Task: estimate the r2SCAN result for ordered W0.5Mo0.5O3 (P21, no. 4).
Answer: min. W–1NN distance 1.770 Å and maximum first-shell bond length around tungsten 2.173 Å